Calculated properties

compound; case; method; remark; barrier height for polarization switching [meV per formula unit]
vacancy-compensated Ca-doped Pca2₁ Hf0.5Zr0.5O2, Ca on 3.12% of cation sites and vacancies on 1.56% of O sites; σ = 0, Zr16Hf15CaO63 SQS (one configuration), lowest path found for P reversal of 32 f.u., no constraint on the path; r²SCAN+rVV10; not checked against measurements; 42.9
HfO2 (polar orthorhombic, Pca2_1) co-doped with Gd on 6.25% and Si on 3.12% of cation sites, with charge-compensating vacancies on 1.56% of the O sublattice; zero stress, single Hf29Gd2SiO63 SQS cell, homogeneous polarization switching with polar and spacer layers interchanged; HSE06 on r²SCAN+rVV10 geometries; "not checked against measurements; includes an atom's hop to another site; the band's highest image may be no saddle; may be too low, as this method's own top may lie elsewhere; another path to the same state is lower"; 46.3
vacancy-compensated Sm-doped Pca2₁ ZrO2, Sm on 6.25% of cation sites and vacancies on 1.56% of O sites; zero stress, single Zr30Sm2O63 SQS cell, homogeneous polarization switching with polar and spacer layers interchanged; HSE06 on r²SCAN+rVV10 geometries; not checked against measurements; 32.9
vacancy-compensated Ba-doped Pca2₁ HfO2, Ba on 3.12% of cation sites and vacancies on 1.56% of O sites; (001) film, +1% biaxial strain, Hf31BaO63 SQS cell, homogeneous polarization switching via the tetragonal phase; HSE06 on r²SCAN+rVV10 geometries; "not checked against measurements; the tetragonal structure is no minimum here, so the path may pass by others"; 70.0